{"compound": "YOs2SiC", "space_group": "Cmcm", "method": "r²SCAN", "B_0 [GPa]": 223}
{"compound": "gadolinium magnesium gallium oxide (GdMgGaO4)", "space_group": "Pnma", "method": "r²SCAN", "B_0 [GPa]": 176}
{"compound": "ThFe2Al10 intermetallic", "space_group": "Cmcm", "method": "r²SCAN", "B_0 [GPa]": 102}
{"compound": "ScAsS", "space_group": "P21/m", "method": "r²SCAN", "B_0 [GPa]": 96}
{"compound": "Sc4Se3S2", "space_group": "C2/m", "method": "r2SCAN+rVV10", "B_0 [GPa]": 69}
{"compound": "AgCr3O8", "space_group": "C2/m", "method": "r2SCAN+U", "B_0 [GPa]": 53}
{"compound": "ScNbPd2Sn2 intermetallic", "space_group": "R3m", "method": "r²SCAN", "B_0 [GPa]": 126}
{"compound": "ordered CuBSe0.5S1.5", "space_group": "C2", "method": "r2SCAN+rVV10", "B_0 [GPa]": 120}
{"compound": "ordered Sc1.5Ga0.5N", "space_group": "P63/mmc", "method": "r²SCAN", "B_0 [GPa]": 138}
{"compound": "europium terbium sulfide (EuTb2S4)", "space_group": "I-42d", "method": "r²SCAN", "B_0 [GPa]": 72}
{"compound": "spinel ZnSc2S4", "method": "r2SCAN+rVV10", "B_0 [GPa]": 85}
{"compound": "hexagonal ditantalum nitride", "space_group": "P-31m", "expt.": "Ta2N (phase not stated): bulk modulus = 360 GPa", "method": "r2SCAN+rVV10", "B_0 [GPa]": 308}
{"compound": "scandium chromium oxide (Sc4Cr2O9)", "space_group": "P-3c1", "method": "r²SCAN", "B_0 [GPa]": 199}
{"compound": "La3RhPd intermetallic", "space_group": "P21/c", "method": "r²SCAN", "B_0 [GPa]": 49}
{"compound": "Ni2Ga2Si", "space_group": "P-3m1", "method": "r²SCAN", "B_0 [GPa]": 159}
{"compound": "Sc2RhIn intermetallic", "space_group": "P4/mmm", "method": "r2SCAN+rVV10", "B_0 [GPa]": 97}